crystal; symmetry; method; mean energy of a set of vacancies [eV]
Ho1 Ni1 Sb2; P4/nmm; r²SCAN; 0.47
Ru5Pt; Cmmm; r²SCAN; 1.85
Er3 Si4 Tb2; P2_1/c; r²SCAN; 1.57
Cu1 O2 Zr4; Cmcm; r²SCAN; 0.97